compound	case	method	absolute value of the imaginary frequency [1/cm]	Hirshfeld partial charge summed over the first reactant's atoms [e]	total spin population on the atoms of the first reactant
the transition state of the gas-phase protolysis MoF5 + CH3OH → Mo(CH3O)F4 + HF	doublet path	ωB97X-D3(BJ)	641	-0.11	0.98